First-principles data

ordered SrCd2Al0.5In0.5Si [C2] by HISS → electronic density of states near the Fermi level (within about 0.2 eV) 0.184 states/eV per atom